Relaxed structures from a DFT study of a Ge dangling bond (backed by two Si and one Ge) near the interface of SiO2 on relaxed Si0.25Ge0.75(001)

They can include metastable forms and reference structures, such as a clean host or a free molecule. Learned potentials proposed many of the starting structures, and made any amorphous part.

A reaction's end (Ge70H5O73Si66, net moment 1 μB), relaxed in r2SCAN:
214
Lattice="11.2212 0 0 0 11.2212 0 0.0683 0.5976 30.4881" pbc="T T T"
O 10.603 5.54 0.108
O 11.15 0.322 0.352
O 3.582 11.129 0.441
Ge 6.684 1.177 0.5
Ge 1.684 7.423 0.48
O 5.381 9.303 0.458
Si 4.804 4.822 0.714
Si 6.689 6.384 0.723
Si 0.98 1.491 0.822
Si 10.092 10.379 0.821
Si 9.645 4.488 0.893
Si 5.892 8.374 1.714
Si 2.772 0.38 1.821
Ge 5.681 2.94 1.927
Ge 2.917 5.817 1.87
Ge 8.354 0.191 2.03
Ge 0.11 8.648 1.952
Ge 11.056 3.035 2.118
Ge 8.322 5.754 2.318
Ge 4.186 1.607 3.327
Ge 1.466 4.41 3.33
Ge 4.31 7.267 3.282
Ge 7.057 9.823 3.319
Ge 1.591 10.027 3.311
Ge 9.874 7.276 3.415
Ge 9.717 1.594 3.523
Ge 7.025 4.196 3.585
Ge 0.048 0.136 4.745
Si 2.925 8.626 4.741
Ge 5.599 11.31 4.687
Si 2.84 3.01 4.753
Ge 5.581 5.749 4.787
Ge 0.041 5.79 4.774
Si 8.489 8.616 4.819
Si 8.446 2.944 4.989
Ge 1.448 1.599 6.129
Ge 1.484 7.228 6.121
Ge 7.074 7.172 6.139
Ge 7.006 1.491 6.189
Si 4.187 4.367 6.17
Si 9.871 4.386 6.198
Si 4.24 9.977 6.152
Si 9.866 9.982 6.169
Ge 2.857 0.162 7.541
Ge 5.645 8.597 7.534
Ge 0.04 2.989 7.564
Ge 5.599 2.964 7.551
Ge 2.833 5.777 7.559
Ge 8.471 5.77 7.574
Ge 0.04 8.599 7.557
Ge 8.474 11.348 7.578
Ge 4.214 1.582 9.008
Ge 9.852 1.581 8.987
Ge 7.061 4.338 8.98
Ge 1.45 4.365 8.999
Ge 4.236 7.201 8.971
Ge 9.844 7.2 9.002
Ge 1.464 9.979 8.996
Ge 7.063 9.954 8.994
Si 2.853 3 10.394
Si 8.481 2.974 10.377
Ge 11.23 5.744 10.398
Ge 5.622 5.758 10.372
Si 2.869 8.591 10.385
Si 8.446 8.591 10.389
Ge 0.035 11.384 10.409
Ge 5.648 11.379 10.398
Si 9.816 9.969 11.732
Ge 1.474 1.617 11.796
Ge 7.093 1.602 11.779
Si 9.835 4.333 11.771
Si 4.221 4.374 11.76
Ge 1.465 7.163 11.752
Ge 7.042 7.184 11.766
Si 4.248 9.967 11.753
Ge 5.664 3.056 13.146
Ge 8.442 5.727 13.137
Ge 11.194 8.554 13.076
Ge 2.917 11.392 13.149
Ge 0.032 3.017 13.216
Ge 2.839 5.724 13.201
Ge 5.598 8.577 13.184
Ge 8.493 11.37 13.175
Ge 1.402 9.961 14.415
Ge 9.849 7.1 14.543
Ge 4.35 1.617 14.574
Ge 9.853 1.602 14.624
Ge 4.157 7.19 14.636
Ge 7.093 9.927 14.573
Ge 1.457 4.356 14.727
Ge 7.02 4.456 14.663
Si 8.515 8.531 15.923
Si 2.677 8.601 15.917
Ge 0.09 11.354 15.947
Si 2.895 2.886 16.043
Si 8.447 3.015 15.982
Ge 5.767 11.376 15.993
Ge 11.253 5.831 16.143
Ge 5.608 5.921 16.124
Ge 3.778 10.382 17.026
Si 2.046 0.871 17.117
Si 10.314 9.517 17.096
Si 7.235 1.549 17.343
Si 0.842 7.86 17.259
Si 4.327 4.292 17.355
Si 7.082 7.389 17.434
Ge 9.893 4.239 17.465
O 8.442 0.897 18.286
O 7.768 6.321 18.434
O 6.471 8.552 18.444
Si 5.572 2.664 18.541
O 3.436 5.093 18.523
H 3.973 10.033 18.497
O 9.89 9.919 18.646
O 1.859 0.818 18.782
O 1.01 7.787 18.916
O 4.368 1.627 18.981
Si 8.901 5.496 19.256
Si 8.998 11.053 19.369
O 0.999 5.299 19.542
Si 2.926 1.613 19.708
Si 2.455 4.661 19.731
O 2.255 3.076 19.787
O 9.984 6.588 19.795
O 6.207 3.199 19.932
Si 6.632 9.15 19.943
Si 0.361 6.726 19.96
O 7.687 10.37 20.03
H 0.133 3.184 20.181
O 9.946 0.592 20.474
H 9.999 2.573 20.483
O 8.119 4.871 20.535
O 5.189 9.686 20.483
O 10.502 3.389 20.583
Si 6.689 4.296 21
O 7.128 8.008 20.999
O 5.57 5.461 21.054
O 3.155 1.054 21.191
O 2.996 5.096 21.177
O 3.92 7.518 21.277
O 0.718 7.12 21.481
Si 4.208 5.99 21.722
Si 4.393 8.998 21.727
Si 10.545 11.441 21.956
O 10.069 9.914 22.146
O 3.113 9.861 22.179
O 0.931 11.47 22.19
O 6.82 3.52 22.399
Si 2.543 11.372 22.374
Si 6.916 8 22.609
O 5.508 8.78 22.911
O 9.85 1.193 23.032
Si 0.512 6.867 23.06
O 6.898 6.488 23.165
O 4.214 5.845 23.33
O 11.061 5.439 23.387
O 8.116 8.719 23.374
Si 9.658 9.116 23.48
O 10.703 7.93 23.681
O 3.081 0.659 23.813
O 1.922 7.014 23.828
Si 6.548 3.071 23.92
O 5.163 2.261 24.069
Si 9.297 1.937 24.355
O 7.688 2.014 24.353
O 9.851 3.429 24.364
Si 3.204 6.317 24.507
Si 10.149 4.969 24.635
Si 7.186 5.932 24.665
O 6.563 4.436 24.813
O 8.789 5.829 24.819
O 9.728 10.04 24.765
Si 4.064 1.394 24.876
O 2.792 5.019 25.361
O 3.939 7.396 25.454
O 9.769 1.191 25.713
O 3.166 2.438 25.711
O 6.544 7.004 25.714
O 4.755 11.589 25.941
O 10.98 5.124 26.007
Si 10.232 10.893 25.997
O 0.627 10.81 26.123
Si 3.214 3.881 26.416
Si 5.203 7.601 26.445
O 5.231 9.169 26.872
O 4.66 4.189 27.065
Si 4.515 10.594 27.215
O 9.588 10.261 27.343
O 2.909 10.441 27.382
Si 1.429 11.04 27.516
O 2.192 3.861 27.642
Si 10.738 5.082 27.594
O 1.337 1.388 27.847
O 5.019 6.714 27.788
O 9.234 5.591 27.941
O 10.947 3.567 28.175
Si 5.245 5.161 28.21
O 6.808 4.757 28.33
O 0.586 6.11 28.262
Si 1.186 2.882 28.414
O 5.05 11.18 28.649
Si 10.3 9.746 28.699
O 0.639 10.223 28.673
O 10.337 8.151 28.902
Si 8.077 5.435 29.057
Si 0.191 7.077 29.506
O 4.526 4.965 29.646
H 7.441 2.323 29.744
O 7.54 6.836 29.727
O 9.493 10.407 29.927
O 1.578 2.864 29.974
O 8.675 4.481 30.244
Si 5.108 11.347 30.286
H 2.756 9.042 30.436

A reaction's end (Ge70H5O73Si66, net moment 1 μB), relaxed in r2SCAN:
214
Lattice="11.2212 0 0 0 11.2212 0 0.0683 0.5976 30.4881" pbc="T T T"
O 10.575 5.566 0.093
O 11.143 0.318 0.348
O 3.578 11.123 0.442
Ge 6.677 1.177 0.496
Ge 1.673 7.426 0.47
O 5.379 9.3 0.454
Si 4.8 4.819 0.709
Si 6.687 6.381 0.716
Si 0.978 1.485 0.808
Si 10.087 10.374 0.821
Si 9.642 4.495 0.884
Si 5.889 8.371 1.71
Si 2.766 0.377 1.819
Ge 5.675 2.939 1.926
Ge 2.91 5.82 1.86
Ge 8.348 0.191 2.024
Ge 0.105 8.646 1.952
Ge 11.059 3.04 2.099
Ge 8.316 5.752 2.315
Ge 4.178 1.607 3.325
Ge 1.462 4.412 3.323
Ge 4.302 7.267 3.276
Ge 7.051 9.824 3.315
Ge 1.585 10.027 3.31
Ge 9.866 7.275 3.412
Ge 9.716 1.6 3.509
Ge 7.018 4.196 3.584
Ge 0.041 0.14 4.739
Si 2.833 3.012 4.749
Si 2.92 8.625 4.739
Ge 5.592 11.31 4.683
Ge 0.035 5.789 4.768
Ge 5.572 5.75 4.784
Si 8.482 8.617 4.816
Si 8.444 2.943 4.982
Ge 1.441 1.601 6.125
Ge 1.477 7.227 6.117
Ge 7.065 7.174 6.136
Si 4.234 9.978 6.149
Ge 7.002 1.491 6.183
Si 4.178 4.369 6.167
Si 9.865 4.386 6.194
Si 9.859 9.985 6.163
Ge 2.85 0.163 7.537
Ge 5.593 2.965 7.544
Ge 5.637 8.6 7.534
Ge 0.035 2.991 7.561
Ge 2.822 5.778 7.559
Ge 8.462 5.769 7.569
Ge 0.032 8.6 7.551
Ge 8.466 11.348 7.575
Ge 4.209 1.585 9.002
Ge 9.846 1.583 8.981
Ge 7.052 4.34 8.976
Ge 1.442 4.367 9.003
Ge 4.226 7.204 8.97
Ge 9.834 7.201 8.995
Ge 1.456 9.979 8.991
Ge 7.055 9.956 8.995
Si 2.853 3.002 10.393
Si 8.473 2.974 10.37
Ge 11.214 5.748 10.399
Ge 5.611 5.76 10.37
Si 2.858 8.594 10.387
Si 8.437 8.588 10.386
Ge 0.03 11.386 10.401
Ge 5.637 11.383 10.399
Si 9.81 9.972 11.719
Ge 1.469 1.618 11.785
Ge 7.087 1.608 11.777
Si 9.816 4.334 11.769
Si 4.217 4.377 11.766
Ge 1.456 7.163 11.754
Ge 7.029 7.184 11.766
Si 4.234 9.97 11.755
Ge 8.415 5.719 13.145
Ge 11.177 8.565 13.077
Ge 11.249 3.018 13.197
Ge 5.67 3.067 13.154
Ge 2.823 5.72 13.207
Ge 5.588 8.582 13.184
Ge 2.907 11.405 13.157
Ge 8.49 11.369 13.163
Ge 1.408 9.949 14.412
Ge 9.833 7.101 14.524
Ge 4.356 1.625 14.569
Ge 9.858 1.6 14.597
Ge 4.139 7.197 14.631
Ge 7.096 9.927 14.566
Ge 1.448 4.336 14.728
Ge 7.002 4.459 14.706
Si 8.502 8.515 15.915
Si 2.669 8.608 15.93
Si 2.901 2.877 16.039
Si 8.449 2.999 15.988
Ge 5.768 11.375 15.976
Ge 11.252 5.859 16.1
Ge 5.55 5.931 16.158
Ge 11.168 11.515 16.233
Ge 3.802 10.374 17.025
Si 2.102 0.869 17.122
Si 10.294 9.468 17.117
Si 7.196 1.554 17.34
Si 0.847 7.838 17.265
H 10.502 1.044 17.441
Si 4.238 4.315 17.398
Si 7.066 7.387 17.43
Ge 9.921 4.277 17.47
O 0.101 3.22 17.905
O 8.306 0.874 18.366
O 7.761 6.262 18.376
Si 5.562 2.717 18.536
O 3.24 5.052 18.521
O 6.522 8.551 18.472
H 4.02 10.02 18.492
H 11.193 2.733 18.726
O 9.819 9.879 18.651
O 1.913 0.816 18.786
O 1.054 7.703 18.914
O 4.389 1.676 19.029
Si 8.904 5.546 19.267
Si 8.982 11.048 19.396
Si 2.948 1.602 19.754
Si 2.345 4.612 19.802
O 0.867 5.244 19.756
O 9.95 6.68 19.791
O 2.239 3.028 19.942
O 6.322 3.223 19.877
Si 0.333 6.75 20.008
Si 6.66 9.136 19.98
O 7.72 10.341 20.131
O 9.991 0.592 20.444
O 5.211 9.67 20.507
O 8.186 4.893 20.575
Si 6.737 4.291 20.997
O 5.583 5.423 21.042
O 7.132 7.958 21.008
O 3.22 0.97 21.2
O 2.99 5.108 21.19
O 3.96 7.499 21.278
O 0.666 7.237 21.508
Si 4.227 5.968 21.717
Si 4.421 8.974 21.749
Si 10.572 11.453 21.928
O 3.133 9.811 22.225
O 10.062 9.942 22.165
O 0.962 11.444 22.173
O 6.847 3.499 22.388
Si 2.568 11.328 22.386
Si 6.939 7.962 22.619
O 5.541 8.756 22.931
O 9.919 1.241 23.002
Si 0.517 6.943 23.087
O 6.903 6.449 23.171
O 4.239 5.828 23.329
O 11.03 5.52 23.378
O 8.157 8.653 23.374
Si 9.665 9.152 23.506
O 3.093 0.638 23.823
O 1.95 7.013 23.811
O 10.772 8.029 23.774
Si 6.578 3.044 23.909
O 5.195 2.231 24.056
O 7.728 1.993 24.333
Si 9.341 1.963 24.326
O 9.849 3.474 24.305
Si 3.22 6.305 24.497
Si 10.147 5.004 24.632
Si 7.186 5.911 24.678
O 6.592 4.403 24.813
O 9.641 10.113 24.768
Si 4.088 1.38 24.87
O 8.788 5.851 24.852
O 2.792 5.008 25.344
O 3.94 7.382 25.457
O 9.838 1.252 25.696
O 3.193 2.434 25.697
O 6.534 6.98 25.721
O 4.776 11.582 25.943
O 10.989 5.119 25.999
Si 10.228 10.933 25.99
O 0.62 10.782 26.099
Si 3.221 3.876 26.402
Si 5.2 7.591 26.45
O 5.233 9.16 26.871
O 4.662 4.197 27.055
Si 4.519 10.586 27.21
O 9.585 10.32 27.346
O 2.91 10.436 27.358
Si 1.429 11.03 27.489
O 2.195 3.85 27.625
Si 10.74 5.077 27.587
O 1.33 1.383 27.803
O 5.014 6.715 27.8
O 9.235 5.585 27.933
O 10.95 3.562 28.165
Si 5.244 5.16 28.21
O 6.807 4.758 28.325
O 0.585 6.105 28.259
Si 1.187 2.869 28.392
O 5.041 11.172 28.648
Si 10.3 9.762 28.685
O 0.642 10.231 28.66
O 10.338 8.162 28.857
Si 8.078 5.434 29.05
Si 0.179 7.089 29.488
O 4.524 4.951 29.644
H 7.431 2.324 29.739
O 7.542 6.834 29.721
O 9.495 10.396 29.928
O 1.582 2.837 29.95
O 8.674 4.479 30.238
Si 5.103 11.343 30.285
H 2.745 9.045 30.426

A reaction's end (Ge70H5O73Si66, net moment 1 μB), relaxed in HSE06:
214
Lattice="11.2212 0 0 0 11.2212 0 0.0683 0.5976 30.4881" pbc="T T T"
O 10.587 5.553 0.122
O 11.146 0.311 0.372
Ge 6.686 1.171 0.5
Ge 1.681 7.416 0.49
O 5.384 9.296 0.463
O 3.591 11.118 0.457
Si 4.806 4.828 0.732
Si 6.691 6.381 0.746
Si 0.977 1.482 0.815
Si 10.093 10.367 0.833
Si 9.642 4.492 0.906
Si 5.891 8.373 1.722
Si 2.772 0.379 1.823
Ge 5.683 2.934 1.928
Ge 2.916 5.817 1.884
Ge 8.351 0.187 2.033
Ge 0.113 8.642 1.965
Ge 11.063 3.035 2.117
Ge 8.324 5.754 2.339
Ge 4.182 1.61 3.332
Ge 1.468 4.407 3.339
Ge 4.308 7.271 3.289
Ge 7.058 9.82 3.326
Ge 1.592 10.03 3.317
Ge 9.875 7.278 3.429
Ge 9.717 1.595 3.522
Ge 7.021 4.189 3.591
Ge 0.048 0.138 4.746
Si 2.927 8.63 4.748
Ge 5.597 11.31 4.686
Si 2.841 3.011 4.76
Ge 5.58 5.749 4.788
Ge 0.042 5.788 4.78
Si 8.489 8.617 4.829
Si 8.448 2.942 4.993
Ge 1.447 1.599 6.132
Ge 1.486 7.23 6.124
Ge 7.074 7.17 6.141
Ge 7.005 1.489 6.19
Si 4.187 4.37 6.172
Si 9.87 4.385 6.201
Si 4.241 9.98 6.156
Si 9.867 9.985 6.171
Ge 2.857 0.164 7.543
Ge 5.645 8.599 7.535
Ge 0.04 2.99 7.565
Ge 5.6 2.967 7.55
Ge 2.834 5.779 7.562
Ge 8.472 5.77 7.576
Ge 0.04 8.602 7.559
Ge 8.475 11.349 7.58
Ge 4.214 1.586 9.01
Ge 9.853 1.584 8.988
Ge 7.062 4.339 8.981
Ge 1.451 4.366 9
Ge 4.236 7.205 8.973
Ge 9.844 7.203 9.003
Ge 1.465 9.981 8.998
Ge 7.064 9.955 8.996
Si 2.854 3.003 10.396
Si 8.483 2.978 10.377
Ge 11.231 5.748 10.398
Ge 5.623 5.761 10.372
Si 2.87 8.595 10.387
Si 8.446 8.593 10.391
Ge 0.037 11.387 10.409
Ge 5.649 11.381 10.396
Si 9.818 9.972 11.728
Ge 1.475 1.62 11.798
Ge 7.094 1.605 11.777
Si 9.835 4.336 11.768
Si 4.221 4.378 11.758
Ge 1.466 7.167 11.752
Ge 7.042 7.187 11.768
Si 4.249 9.97 11.751
Ge 5.665 3.061 13.14
Ge 8.444 5.729 13.136
Ge 11.194 8.559 13.073
Ge 2.921 11.394 13.149
Ge 0.033 3.023 13.214
Ge 2.841 5.728 13.199
Ge 5.596 8.581 13.184
Ge 8.496 11.373 13.17
Ge 1.404 9.963 14.414
Ge 9.85 7.108 14.54
Ge 4.352 1.621 14.57
Ge 9.852 1.606 14.62
Ge 4.155 7.196 14.638
Ge 7.096 9.932 14.569
Ge 1.458 4.363 14.724
Ge 7.02 4.455 14.66
Si 8.517 8.538 15.919
Si 2.672 8.607 15.92
Ge 0.095 11.361 15.936
Si 2.897 2.892 16.031
Si 8.445 3.014 15.979
Ge 5.77 11.383 15.987
Ge 11.253 5.84 16.134
Ge 5.611 5.923 16.118
Ge 3.778 10.393 17.018
Si 2.052 0.883 17.104
Si 10.316 9.528 17.087
Si 7.232 1.556 17.345
Si 4.326 4.293 17.343
Si 0.834 7.866 17.259
Si 7.09 7.388 17.426
Ge 9.902 4.237 17.453
O 8.425 0.909 18.305
O 7.792 6.32 18.408
O 6.477 8.54 18.442
Si 5.563 2.669 18.532
O 3.432 5.091 18.507
H 3.975 10.044 18.491
O 9.891 9.943 18.63
O 1.856 0.84 18.765
O 0.992 7.784 18.915
O 4.358 1.632 18.961
Si 8.904 5.486 19.245
Si 8.994 11.057 19.37
O 1.004 5.302 19.538
Si 2.923 1.623 19.697
Si 2.461 4.668 19.722
O 2.26 3.086 19.791
O 9.983 6.568 19.802
O 6.182 3.204 19.925
Si 6.634 9.142 19.937
Si 0.356 6.721 19.961
O 7.694 10.355 20.023
H 0.151 3.22 20.178
H 10.054 2.508 20.416
O 9.94 0.585 20.485
O 10.483 3.363 20.511
O 8.104 4.862 20.509
O 5.192 9.683 20.466
Si 6.683 4.288 20.992
O 7.122 8.008 20.998
O 5.572 5.456 21.073
O 3.155 1.06 21.175
O 3.003 5.113 21.161
O 3.936 7.526 21.288
O 0.708 7.109 21.484
Si 4.21 5.996 21.726
Si 4.404 9.009 21.72
Si 10.555 11.444 21.962
O 3.126 9.875 22.169
O 10.09 9.921 22.168
O 0.942 11.479 22.18
O 6.829 3.505 22.384
Si 2.551 11.382 22.363
Si 6.916 8.014 22.607
O 5.519 8.81 22.903
O 9.873 1.197 23.042
Si 0.504 6.863 23.064
O 6.886 6.509 23.173
O 4.193 5.845 23.331
O 11.051 5.438 23.394
O 8.121 8.727 23.358
Si 9.66 9.116 23.487
O 10.697 7.926 23.683
O 3.088 0.669 23.802
O 1.908 7.009 23.838
Si 6.558 3.064 23.905
O 5.193 2.227 24.056
Si 9.319 1.937 24.364
O 7.714 2.035 24.35
O 9.898 3.416 24.397
Si 3.194 6.319 24.513
Si 10.147 4.967 24.645
Si 7.171 5.927 24.659
O 6.541 4.435 24.787
O 8.77 5.8 24.809
O 9.711 10.018 24.786
Si 4.078 1.39 24.867
O 2.796 5.026 25.375
O 3.937 7.397 25.453
O 9.765 1.173 25.718
O 3.199 2.454 25.692
O 6.536 6.992 25.716
O 4.744 11.582 25.943
O 10.962 5.159 26.018
Si 10.222 10.877 26.008
O 0.615 10.784 26.124
Si 3.222 3.883 26.419
Si 5.199 7.599 26.443
O 5.227 9.166 26.867
O 4.655 4.197 27.089
Si 4.508 10.587 27.215
O 9.582 10.259 27.358
O 2.904 10.433 27.38
Si 1.423 11.027 27.51
O 2.189 3.84 27.632
Si 10.728 5.08 27.602
O 1.329 1.377 27.821
O 5.019 6.719 27.789
O 9.228 5.583 27.964
O 10.944 3.557 28.151
Si 5.242 5.173 28.227
O 0.581 6.091 28.285
Si 1.176 2.866 28.395
O 6.801 4.763 28.353
Si 10.303 9.741 28.706
O 0.638 10.223 28.674
O 5.039 11.167 28.653
O 10.348 8.147 28.895
Si 8.072 5.434 29.079
Si 0.185 7.071 29.515
H 7.441 2.319 29.742
O 4.524 4.992 29.662
O 7.537 6.831 29.75
O 9.502 10.391 29.94
O 1.558 2.839 29.955
O 8.671 4.481 30.263
Si 5.107 11.335 30.289
H 2.752 9.031 30.438

A reaction's end (Ge70H5O73Si66, net moment 1 μB), relaxed in HSE06:
214
Lattice="11.2212 0 0 0 11.2212 0 0.0683 0.5976 30.4881" pbc="T T T"
O 10.563 5.574 0.118
O 11.136 0.309 0.369
Ge 6.677 1.172 0.501
Ge 1.671 7.418 0.488
O 5.379 9.293 0.463
O 3.584 11.113 0.457
Si 4.801 4.825 0.727
Si 6.687 6.377 0.74
Si 0.971 1.478 0.806
Si 10.085 10.363 0.83
Si 9.636 4.497 0.903
Si 5.885 8.369 1.72
Si 2.762 0.376 1.82
Ge 5.672 2.933 1.929
Ge 2.909 5.816 1.877
Ge 8.343 0.185 2.029
Ge 0.103 8.64 1.966
Ge 11.06 3.036 2.107
Ge 8.314 5.75 2.339
Ge 4.171 1.607 3.33
Ge 1.461 4.407 3.333
Ge 4.299 7.268 3.285
Ge 7.05 9.819 3.323
Ge 1.582 10.029 3.316
Ge 9.864 7.276 3.427
Ge 9.71 1.597 3.513
Ge 7.01 4.187 3.592
Ge 0.036 0.138 4.743
Si 2.917 8.627 4.744
Ge 5.586 11.306 4.682
Si 2.829 3.01 4.757
Ge 5.568 5.748 4.787
Ge 0.032 5.784 4.776
Si 8.478 8.616 4.827
Si 8.439 2.939 4.989
Ge 1.434 1.599 6.13
Ge 1.474 7.226 6.119
Ge 7.061 7.17 6.14
Ge 6.994 1.486 6.184
Si 4.174 4.367 6.17
Si 9.86 4.383 6.198
Si 4.23 9.977 6.153
Si 9.855 9.985 6.168
Ge 2.846 0.163 7.537
Ge 5.587 2.963 7.544
Ge 5.632 8.597 7.536
Ge 0.024 2.986 7.566
Ge 2.819 5.776 7.559
Ge 8.46 5.768 7.571
Ge 0.027 8.599 7.553
Ge 8.46 11.347 7.578
Ge 4.203 1.583 9.006
Ge 9.832 1.58 8.992
Ge 7.049 4.337 8.972
Ge 1.434 4.363 8.999
Ge 4.22 7.202 8.97
Ge 9.829 7.203 8.999
Ge 1.451 9.981 8.988
Ge 7.05 9.955 8.998
Si 2.839 2.997 10.39
Si 8.457 2.978 10.379
Ge 11.212 5.745 10.395
Ge 5.613 5.757 10.363
Si 2.854 8.598 10.378
Si 8.432 8.592 10.391
Ge 5.635 11.383 10.402
Ge 11.241 11.377 10.404
Si 4.211 4.373 11.745
Ge 1.446 7.174 11.737
Si 4.235 9.967 11.749
Si 9.804 9.966 11.734
Ge 1.455 1.612 11.785
Ge 7.073 1.605 11.794
Si 9.81 4.336 11.765
Ge 7.026 7.184 11.763
Ge 8.418 5.728 13.139
Ge 11.172 8.543 13.082
Ge 2.888 11.383 13.145
Ge 11.236 3.018 13.194
Ge 5.625 3.063 13.166
Ge 2.835 5.738 13.162
Ge 5.583 8.579 13.182
Ge 8.493 11.381 13.18
Ge 1.381 9.952 14.416
Ge 4.311 1.593 14.583
Ge 9.86 1.608 14.636
Ge 9.829 7.09 14.554
Ge 4.14 7.186 14.626
Ge 7.089 9.932 14.559
Ge 1.449 4.379 14.662
Ge 6.988 4.465 14.673
Si 2.655 8.584 15.902
Si 8.518 8.551 15.921
Si 8.401 3.001 15.964
Ge 0.103 11.354 15.953
Ge 5.745 11.363 15.989
Ge 11.241 5.805 16.125
Ge 5.588 5.947 16.14
Si 2.721 3.003 16.239
Ge 3.788 10.33 17.028
Si 2.078 0.812 17.132
Si 10.323 9.524 17.103
Si 0.829 7.83 17.244
Si 7.207 1.535 17.332
H 1.705 3.512 17.265
Si 4.319 4.338 17.411
Si 7.081 7.416 17.42
Ge 9.847 4.194 17.489
O 10.808 2.793 18.062
O 8.376 0.861 18.283
O 7.781 6.308 18.372
Si 5.58 2.685 18.535
O 6.508 8.562 18.459
H 4.005 9.961 18.492
O 3.43 5.101 18.609
O 9.902 9.948 18.64
O 1.907 0.804 18.793
H 0.103 2.985 18.849
O 1.032 7.699 18.893
O 4.388 1.647 18.985
Si 8.882 5.524 19.249
Si 9.015 11.081 19.376
O 0.939 5.217 19.636
Si 2.959 1.599 19.73
Si 2.435 4.634 19.794
O 9.977 6.597 19.788
O 2.287 3.05 19.884
O 6.28 3.19 19.905
Si 0.356 6.697 19.967
Si 6.668 9.158 19.958
O 7.736 10.358 20.067
O 9.974 0.616 20.465
O 8.148 4.878 20.547
O 5.222 9.689 20.49
Si 6.718 4.269 21.001
O 7.141 7.995 20.998
O 5.569 5.399 21.075
O 3.222 1.006 21.191
O 2.973 5.128 21.223
O 3.986 7.511 21.289
O 0.696 7.135 21.478
Si 4.226 5.979 21.74
Si 4.435 8.997 21.735
Si 10.58 11.476 21.933
O 3.145 9.839 22.197
O 10.088 9.963 22.17
O 0.971 11.474 22.164
O 6.866 3.482 22.389
Si 2.576 11.353 22.373
Si 6.944 7.997 22.608
O 5.554 8.798 22.917
O 9.933 1.251 23.022
Si 0.517 6.898 23.063
O 6.903 6.487 23.164
O 4.231 5.849 23.349
O 11.029 5.485 23.385
O 8.162 8.69 23.355
Si 9.681 9.148 23.486
O 10.758 7.993 23.701
O 3.106 0.65 23.812
O 1.933 7 23.817
Si 6.588 3.044 23.91
O 5.219 2.211 24.058
O 7.746 2.014 24.352
Si 9.354 1.956 24.351
O 9.887 3.455 24.373
Si 3.208 6.314 24.513
Si 10.146 5 24.648
Si 7.175 5.921 24.66
O 6.573 4.417 24.788
O 8.774 5.831 24.833
O 9.682 10.06 24.781
Si 4.097 1.381 24.868
O 2.797 5.019 25.365
O 3.926 7.395 25.468
O 9.827 1.209 25.706
O 3.216 2.451 25.683
O 6.522 6.983 25.708
O 10.974 5.169 26.015
Si 10.236 10.899 26
O 4.761 11.581 25.951
O 0.626 10.763 26.114
Si 3.229 3.879 26.411
Si 5.197 7.596 26.448
O 5.235 9.163 26.871
O 4.66 4.202 27.08
Si 4.517 10.584 27.219
O 9.589 10.294 27.354
O 2.912 10.428 27.377
Si 1.43 11.019 27.5
O 2.196 3.833 27.624
Si 10.733 5.078 27.599
O 1.332 1.372 27.799
O 5.024 6.72 27.797
O 9.231 5.578 27.959
O 10.947 3.551 28.136
Si 5.244 5.171 28.225
O 6.803 4.76 28.349
O 0.582 6.084 28.293
Si 1.179 2.858 28.381
Si 10.307 9.75 28.695
O 0.643 10.228 28.672
O 5.041 11.164 28.657
O 10.35 8.153 28.864
Si 8.074 5.432 29.074
Si 0.176 7.078 29.508
H 7.428 2.32 29.742
O 4.524 4.982 29.658
O 7.537 6.828 29.747
O 1.555 2.826 29.942
O 9.502 10.382 29.936
O 8.671 4.477 30.259
Si 5.102 11.333 30.293
H 2.743 9.034 30.438
